DFT results

monoclinic ordered PtS1.5Se0.5 [Pm, #6] by rev-vdW-DF2 -> mean atomic volume 18.8 A^3/atom
AgInTe2 [I-42d], Re substituting for Ag, 1 in 10 by DFT-PBEsol (remark: doubtful) -> substitution energy E_sub 3.69 eV
Heusler MnCo2Si, point defect Ta_Co, on 1 of 16 sublattice sites by DFT-PBEsol -> substitution energy E_sub 1.54 eV
Na4InBr5, (100)-oriented film, ~14 Å slab cut parallel to {310} of the cubic parent structure, with Ag occupying the outermost Na sites by DFT-r2SCAN -> CBM depth below vacuum 3.15 eV
tetragonal ordered PuSb0.5P0.5 [P4/mmm, #123] by HSE12s -> average DOS within approximately ±0.4 eV of the Fermi level 0.601 states/eV per atom, near-EF spin polarization 90.13 %, maximum local spin moment 4.777 μ_B
Mg3H4Si2O9 [P31m], sheet, 1 layer by SevenNet-l3i5+D3(BJ) (machine-learned potential) -> ΔEf -2.24 eV/atom
BSe [R3m] by DFT-r2SCAN -> computed electronic band gap 2.20 eV
(11-20) rhombohedral PtNi2Si4 surface [R-3m, #166], d_slab = 9.2 Å by HSE03 (remark: doubtful) -> average DOS within approximately ±0.2 eV of the Fermi level 0.257 states/eV per atom